Simulation summary

Compound, Symmetry, Method, Result, experimental value
monoclinic hafnium oxide, -, r2SCAN, density 10.10 g/cm³; energy above competing phases -389 meV/atom; cohesive energy 7.82 eV/atom, "density = 10.108 g/cm³ (monoclinic, baddeleyite type, 298 K, X-ray density), cohesive energy = 7.81 eV per atom (monoclinic, atomization enthalpy at 298 K, thermochemical cycle)"
PbMgKCs, P4/nmm, r2SCAN, formation energy -0.2 eV/atom, -